At the r²SCAN+D3(BJ) level, Rb<sub>3</sub>Cs<sub>3</sub>Cl<sub>2</sub>Br<sub>4</sub> (space group C2) shows an E<sub>form</sub> of -2.20 eV/atom.
According to MACE-MPA-0 (machine-learned potential), Ga<sub>2</sub>Ni<sub>2</sub>YC (space group P4/mmm) has an E<sub>form</sub> of -0.33 eV/atom.
According to GGA-PBEsol, Ga<sub>2</sub>AgAu<sub>2</sub>Lu (space group P-3m1) has an E<sub>form</sub> of -0.49 eV/atom.
According to TM, Hf4PdCu (space group P4/mmm) has an E<sub>form</sub> of -0.31 eV/atom.
At the PET-MAD-S 1.6 (machine-learned potential) level, Cs2SiCl4Br2 (space group I4/mmm) shows an E<sub>form</sub> of -1.71 eV/atom.
At the r²SCAN level, AlIn<sub>2</sub>Hf<sub>3</sub> (space group P4/mmm) shows an E<sub>form</sub> of -0.31 eV/atom.
According to HSE06, AgSbSe (space group Pmn2<sub>1</sub>) (remark: doubtful: it includes the strain energy of another functional's geometry) has an E<sub>form</sub> of -0.02 eV/atom.
According to HSE06, Ag2CuSbSe4 (space group I-42m) has an E<sub>form</sub> of -0.21 eV/atom.